{"formula": "TaAs", "sg": "I41md", "case": "+3% biaxial strain in the (110) plane", "xc": "PBEsol", "energy relative to the unstrained cell [meV/atom]": 37.96, "mean in-plane stress, positive in tension [GPa]": 11.22}
{"formula": "ZrTiO4", "sg": "P2/c, #13", "case": "(010) plane strained biaxially by +2%, remaining dimensions unchanged", "xc": "r2SCAN", "energy relative to the unstrained cell [meV/atom]": 12.36, "mean in-plane stress, positive in tension [GPa]": 7.409}
{"formula": "NbWMo2Se8", "sg": "Pmm2, #25", "case": "(010) in-plane biaxial strain of -1.6%", "xc": "PBE+D3(BJ)", "energy relative to the unstrained cell [meV/atom]": 7.479, "mean in-plane stress, positive in tension [GPa]": -3.715}
{"formula": "α-Si3N4", "sg": "P31c, #159", "case": "(0001) plane strained biaxially by -3%, remaining dimensions unchanged", "xc": "PBEsol", "remark": "doubtful", "energy relative to the unstrained cell [meV/atom]": 35.43}
{"formula": "Ba2SrTi3O9", "sg": "Cmmm", "case": "+1.5% biaxial strain in the (001) plane", "xc": "PBEsol", "energy relative to the unstrained cell [meV/atom]": 5.811, "mean in-plane stress, positive in tension [GPa]": 5.006}
{"formula": "La3LuO6", "sg": "Pm, #6", "case": "shear strain of +3.6% between the [001] and [010] directions", "xc": "PET-OMat-S (machine-learned potential)", "energy relative to the unstrained cell [meV/atom]": 2.827, "shear stress [GPa]": 1.567}
{"formula": "Sc2BiSbSe4Te2", "case": "sheet, +1% biaxial strain in its plane", "xc": "PET-OMat-S (machine-learned potential)", "energy relative to the unstrained cell [meV/atom]": 1.604, "mean in-plane stress, positive in tension [N/m]": 0.889}
{"formula": "Hf3Ti3N4O6", "sg": "Cm, #8", "case": "(001) in-plane biaxial strain of +1.2%", "xc": "SevenNet-l3i5+D3(BJ) (machine-learned potential)", "energy relative to the unstrained cell [meV/atom]": 4.093, "mean in-plane stress, positive in tension [GPa]": 4.240}
{"formula": "In2CoNiBi2", "sg": "R3m, #160", "case": "+1.5% strain applied along the [0001] axis", "xc": "PET-OMat-S (machine-learned potential)", "energy relative to the unstrained cell [meV/atom]": 0.586, "uniaxial stress, positive in tension [GPa]": 0.563}
{"formula": "GeSi13", "sg": "R3m, #160", "case": "-2% strain applied along the [1-100] axis", "xc": "MACE-MPA-0 (machine-learned potential)", "energy relative to the unstrained cell [meV/atom]": 3.278, "uniaxial stress, positive in tension [GPa]": -2.551}
{"formula": "TiSn2S5Se", "sg": "P3m1, #156", "case": "+1.5% strain applied along the [0001] axis", "xc": "LDA", "energy relative to the unstrained cell [meV/atom]": 0.468, "uniaxial stress, positive in tension [GPa]": 0.450}
{"formula": "ε-CoSi", "case": "(111) in-plane biaxial strain of +0.5%", "xc": "PET-MAD-S 1.6 (machine-learned potential)", "energy relative to the unstrained cell [meV/atom]": 0.728, "mean in-plane stress, positive in tension [GPa]": 2.139}
{"formula": "B3 BeS", "case": "-0.75% strain applied along the [001] axis", "xc": "MACE-MPA-0 (machine-learned potential)", "energy relative to the unstrained cell [meV/atom]": 0.275, "uniaxial stress, positive in tension [GPa]": -0.816}
{"formula": "Ti4Al2CN", "sg": "P-3m1, #164", "case": "-0.5% strain applied along the [1-100] axis", "xc": "PET-OMAD-S (machine-learned potential)", "energy relative to the unstrained cell [meV/atom]": 0.236, "uniaxial stress, positive in tension [GPa]": -1.163}
{"formula": "SrMn2BiO6", "sg": "I4mm, #107", "case": "-3.6% strain applied along the [100] axis", "xc": "MACE-MPA-0 (machine-learned potential)", "energy relative to the unstrained cell [meV/atom]": 9.560, "uniaxial stress, positive in tension [GPa]": -6.749}
{"formula": "α-quartz SiO2", "case": "(0001) in-plane biaxial strain of -2%", "xc": "PET-OMat-S (machine-learned potential)", "energy relative to the unstrained cell [meV/atom]": 3.226, "mean in-plane stress, positive in tension [GPa]": -1.985}